Calculated properties

Ca2Rh5B4 (space group No. 69), r2SCAN structure, axes a < b < c by HSE06 + Boltzmann transport with a constant mean free path (remark: not checked against measurements) → transverse orbital magnetoresistance Δρ/ρ at Bλ = 100 T nm (averaged over three axes) 1.5 %, transverse orbital magnetoresistance Δρ/ρ at Bλ = 1000 T nm (averaged over three axes) 38 %, longitudinal orbital MR (three-axis average, field × mean free path = 100 T nm) 0.84 %, longitudinal orbital MR (three-axis average, field × mean free path = 1000 T nm) 21 %
LaCu4P3 (space group No. 129), r2SCAN structure by r2SCAN + spin-orbit coupling + Boltzmann transport with a constant mean free path (remark: not checked against measurements) → transverse orbital magnetoresistance Δρ/ρ at Bλ = 100 T nm (averaged over three axes) 4.0 %, transverse orbital magnetoresistance Δρ/ρ at Bλ = 1000 T nm (averaged over three axes) 73 %, longitudinal orbital MR (three-axis average, field × mean free path = 100 T nm) 0.94 %, longitudinal orbital MR (three-axis average, field × mean free path = 1000 T nm) 11 %
LuRu (space group Pm-3m), r2SCAN structure by r2SCAN + Boltzmann transport with a constant mean free path (remark: not checked against measurements) → transverse orbital magnetoresistance Δρ/ρ at Bλ = 100 T nm (averaged over three axes) 0.81 %, transverse orbital magnetoresistance Δρ/ρ at Bλ = 1000 T nm (averaged over three axes) 21 %, longitudinal orbital MR (three-axis average, field × mean free path = 100 T nm) 0.37 %, longitudinal orbital MR (three-axis average, field × mean free path = 1000 T nm) 8.4 %
Nb3B3C (space group No. 63), r2SCAN structure, axes c < a < b by HSE06 + Boltzmann transport with a constant mean free path (remark: not checked against measurements) → transverse orbital magnetoresistance Δρ/ρ at Bλ = 100 T nm (averaged over three axes) 4.1 %, transverse orbital magnetoresistance Δρ/ρ at Bλ = 1000 T nm (averaged over three axes) 94 %, longitudinal orbital MR (three-axis average, field × mean free path = 100 T nm) 2.0 %, longitudinal orbital MR (three-axis average, field × mean free path = 1000 T nm) 23 %
RbAu5 (space group No. 191), r2SCAN structure by PBEsol + Boltzmann transport with a constant mean free path (remark: not checked against measurements) → transverse orbital magnetoresistance Δρ/ρ at Bλ = 100 T nm (averaged over three axes) 2.3 %, transverse orbital magnetoresistance Δρ/ρ at Bλ = 1000 T nm (averaged over three axes) 50 %, longitudinal orbital MR (three-axis average, field × mean free path = 100 T nm) 1.1 %, longitudinal orbital MR (three-axis average, field × mean free path = 1000 T nm) 20 %
ε1-Cu3Ge (space group No. 59), r2SCAN structure, axes a < c < b by r2SCAN + Boltzmann transport with a constant mean free path (remark: not checked against measurements) → transverse orbital magnetoresistance Δρ/ρ at Bλ = 100 T nm (averaged over three axes) 2.3 %, transverse orbital magnetoresistance Δρ/ρ at Bλ = 1000 T nm (averaged over three axes) 43 %, longitudinal orbital MR (three-axis average, field × mean free path = 100 T nm) 1.2 %, longitudinal orbital MR (three-axis average, field × mean free path = 1000 T nm) 21 %
ThCr2Si2-type YIr2Si2, r2SCAN structure by r2SCAN + Boltzmann transport with a constant mean free path (remark: not checked against measurements) → transverse orbital magnetoresistance Δρ/ρ at Bλ = 100 T nm (averaged over three axes) 0.48 %, transverse orbital magnetoresistance Δρ/ρ at Bλ = 1000 T nm (averaged over three axes) 17 %, longitudinal orbital MR (three-axis average, field × mean free path = 100 T nm) 0.29 %, longitudinal orbital MR (three-axis average, field × mean free path = 1000 T nm) 11 %
Hf2CuSi4 (space group No. 63), r2SCAN structure, axes c < a < b by r2SCAN + spin-orbit coupling + Boltzmann transport with a constant mean free path (remark: not checked against measurements) → transverse orbital magnetoresistance Δρ/ρ at Bλ = 100 T nm (averaged over three axes) 2.9 %, transverse orbital magnetoresistance Δρ/ρ at Bλ = 1000 T nm (averaged over three axes) 87 %, longitudinal orbital MR (three-axis average, field × mean free path = 100 T nm) 1.2 %, longitudinal orbital MR (three-axis average, field × mean free path = 1000 T nm) 21 %
LuPt2B (space group No. 180), r2SCAN structure by LAK + Boltzmann transport with a constant mean free path (remark: not checked against measurements) → transverse orbital magnetoresistance Δρ/ρ at Bλ = 100 T nm (averaged over three axes) 2.7 %, transverse orbital magnetoresistance Δρ/ρ at Bλ = 1000 T nm (averaged over three axes) 100 %, longitudinal orbital MR (three-axis average, field × mean free path = 100 T nm) 0.91 %, longitudinal orbital MR (three-axis average, field × mean free path = 1000 T nm) 17 %
Lu3Cu4Ge4 (space group Immm), r2SCAN structure, axes a < b < c by r2SCAN + Boltzmann transport with a constant mean free path (remark: not checked against measurements) → transverse orbital magnetoresistance Δρ/ρ at Bλ = 100 T nm (averaged over three axes) 1.5 %, transverse orbital magnetoresistance Δρ/ρ at Bλ = 1000 T nm (averaged over three axes) 37 %, longitudinal orbital MR (three-axis average, field × mean free path = 100 T nm) 0.50 %, longitudinal orbital MR (three-axis average, field × mean free path = 1000 T nm) 8.5 %
AgMo6S8 (space group R-3), r2SCAN structure by LAK + Boltzmann transport with a constant mean free path (remark: not checked against measurements) → transverse orbital magnetoresistance Δρ/ρ at Bλ = 100 T nm (averaged over three axes) 2.4 %, transverse orbital magnetoresistance Δρ/ρ at Bλ = 1000 T nm (averaged over three axes) 47 %, longitudinal orbital MR (three-axis average, field × mean free path = 100 T nm) 1.5 %, longitudinal orbital MR (three-axis average, field × mean free path = 1000 T nm) 27 %
Li2CdPb (space group F-43m), r2SCAN structure by PBEsol + Boltzmann transport with a constant mean free path (remark: not checked against measurements; the lattice has imaginary phonons at 295 K in one or more functionals) → transverse orbital magnetoresistance Δρ/ρ at Bλ = 100 T nm (averaged over three axes) 3.8 %, transverse orbital magnetoresistance Δρ/ρ at Bλ = 1000 T nm (averaged over three axes) 120 %, longitudinal orbital MR (three-axis average, field × mean free path = 100 T nm) 3.9 %, longitudinal orbital MR (three-axis average, field × mean free path = 1000 T nm) 70 %
SrAuCd (space group No. 62), r2SCAN structure, axes b < a < c by HSE06 + Boltzmann transport with a constant mean free path (remark: not checked against measurements) → transverse orbital magnetoresistance Δρ/ρ at Bλ = 100 T nm (averaged over three axes) 2.8 %, transverse orbital magnetoresistance Δρ/ρ at Bλ = 1000 T nm (averaged over three axes) 56 %, longitudinal orbital MR (three-axis average, field × mean free path = 100 T nm) 1.4 %, longitudinal orbital MR (three-axis average, field × mean free path = 1000 T nm) 21 %
La2InGe2 (space group No. 127), r2SCAN structure by r2SCAN + Boltzmann transport with a constant mean free path (remark: not checked against measurements) → transverse orbital magnetoresistance Δρ/ρ at Bλ = 100 T nm (averaged over three axes) 1.3 %, transverse orbital magnetoresistance Δρ/ρ at Bλ = 1000 T nm (averaged over three axes) 30 %, longitudinal orbital MR (three-axis average, field × mean free path = 100 T nm) 0.61 %, longitudinal orbital MR (three-axis average, field × mean free path = 1000 T nm) 15 %
Hf2PdH2 (space group No. 139), r2SCAN structure by r2SCAN + Boltzmann transport with a constant mean free path (remark: not checked against measurements) → transverse orbital magnetoresistance Δρ/ρ at Bλ = 100 T nm (averaged over three axes) 1.1 %, transverse orbital magnetoresistance Δρ/ρ at Bλ = 1000 T nm (averaged over three axes) 33 %, longitudinal orbital MR (three-axis average, field × mean free path = 100 T nm) 0.53 %, longitudinal orbital MR (three-axis average, field × mean free path = 1000 T nm) 14 %
HfPdGe (space group No. 11), r2SCAN structure, axes b < a < c by LAK + Boltzmann transport with a constant mean free path (remark: not checked against measurements) → transverse orbital magnetoresistance Δρ/ρ at Bλ = 100 T nm (averaged over three axes) 3.1 %, transverse orbital magnetoresistance Δρ/ρ at Bλ = 1000 T nm (averaged over three axes) 81 %, longitudinal orbital MR (three-axis average, field × mean free path = 100 T nm) 1.8 %, longitudinal orbital MR (three-axis average, field × mean free path = 1000 T nm) 30 %